DFT results

* amorphous ternary oxide containing indium and gallium in a mole ratio of 1 to 1, O atom (bonded to 1 In and 2 Ga; 3.25 Å from the defect) at an O vacancy holding one H (charge +1; as H on metal; the missing O was bonded to 2 In and 1 Ga; nearest metals Ga at 1.7 Å, In at 2.2 Å, In at 2.3 Å, In at 3.6 Å and In at 3.7 Å): HSE06 on r²SCAN geometries (remark: such values missed their lab check; a learned potential made the glass) nuclear quadrupole coupling constant C_Q of ¹⁷O 5.17 MHz